formula & symmetry & system & method & DOS within ~0.2 eV of E$_{F}$ [states/eV per atom] \\
\hline
Y$_{2}$N & R$\bar{3}$m & keeping the In$_{2}$N lattice & r²SCAN & 0.810 \\